Crystal; Space group; Functional; Result
orthorhombic SrPt3O6; Cmmm, No. 65; r2SCANh; magnetic moment per atom 0.00 μB per atom
monoclinic HfV2MoO10; Pc, No. 7; r2SCAN+rVV10; incompressibility 42 GPa
cubic Mg4Se3S; Pm-3m, No. 221; the study of doping limits (r2SCAN+rVV10, against HSE06's band edges); "p-type Fermi level limit above Ev 0.27 eV; n-type pinning energy below the CBM -0.26 eV; larger of the n-type and p-type doping limits 0.27 eV"
tetragonal Zr3GeO8; I-42m, No. 121; r²SCAN; "density ρ 5.96 g cm⁻³; E_compound − E_competing phases 2 meV/atom; crystal binding energy relative to isolated atoms 6.89 eV per atom"